SrAl2O4 [Ama2, No. 40] by PBEsol → electron effective mass 0.43 mₑ
InGa2P2Sb [Cm, No. 8] by r²SCAN → lattice constant a 18.04 Å, cell length b 4.113 Å, unit-cell edge length c 8.283 Å, ρ 4.872 g/cm³, nearest-neighbor distance averaged over all atoms 2.462 Å, conventional unit-cell parameter β 103.7 deg